Calculated properties

r2SCAN run on α-quartz SiO2(0001) with 9.7 geminal silanols per nm², then modified (OH replaced by Cl: 0.7 per nm²), recoil ejection of SiCl(OH) from the surface, kick along the outward normal to the group SiCl(OH) as a whole, which has 2 Si-O bonds to the surface and whose Si lies 1.60 Å below the highest atom, 1.44 nm² cell at 0 K finished: mean length of its Si-O bonds to the surface before the kick = 1.61 Å, Si-O bond length within the group before the kick = 1.61 Å, Si-Cl bond length within the group before the kick = 2.05 Å, O-H bond length within the group before the kick = 0.99 Å, pre-recoil total Bader charge of the fragment = 1.62 e, q_Bader of the kicked Si (before the kick) = 3.16 e